## RuTi in Pm-3m, Ag diffusion by exchange with a vacancy, on the Ti sublattice, in a pair with one Ti vacancy
PBEsol on r²SCAN geometries results
remark: not checked against measurements; an upper bound; activation energies built on it missed their lab check
migration barrier in all three dimensions: 2.61 eV
maximum saddle-point energy of the dopant-moving jumps, with the lowest dopant–vacancy pair as zero: 2.49 eV

## tungsten disilicide in I4/mmm, Be diffusion by exchange with a vacancy, on the Si sublattice, in a pair with one Si vacancy
optB86b-vdW on r²SCAN geometries results
remark: not checked against measurements; activation energies built on it missed their lab check
migration barrier within the (001) plane: 0.63 eV
E_m (3D), upper bound: 1.40 eV
maximum saddle-point energy of the dopant-moving jumps, with the lowest dopant–vacancy pair as zero: 0.63 eV

## TiC in Fm-3m, Hf migration by the vacancy mechanism, on Ti's site, paired with a vacancy of Ti
optB86b-vdW on r²SCAN geometries results
remark: not checked against measurements; a lower path may be missing; activation energies built on it missed their lab check
migration barrier in all three dimensions: 5.86 eV
maximum saddle-point energy of the dopant-moving jumps, with the lowest dopant–vacancy pair as zero: 5.86 eV

## diffusion of the pair of substitutional Cu and a vacancy on Si sites in bulk fluorite CoSi2
DFT (PBEsol) results
remark: not checked against measurements
migration energy barrier: 1.63 eV